First-principles data

formula & system & method & remark & onset of the O K-edge absorption (where the cross-section reaches 0.25 Mb) [eV] & centroid of the O K-edge absorption (over 528 to 548 eV) [eV] & peak energy of the O K-edge absorption (1st of 3 peaks) [eV] & peak energy of the O K-edge absorption (2nd of 3 peaks) [eV] & peak energy of the O K-edge absorption (3rd of 3 peaks) [eV] \\
\hline
low-density non-crystalline InGaZnO4 (mass density 5.24 g/cm³) & O atom (neighbours Ga at 1.87 Å (which has 4 O), Ga at 1.88 Å (4 O), In at 2.20 Å (5 O)), pristine, quenched model 8, 1 eV broadening, energies calibrated against the measured ZnO peak & r²SCAN with half a core hole & such values missed their lab check; a learned potential made the glass & 532.08 & 538.80 & 535.2 & 538.2 & 546.0 \\